Simulation summary

Sc4IrCo2 (R-3m), (0001) surface, 14.2 Å film by HSE06 hybrid DFT → calculated E$_g$ 0.00 eV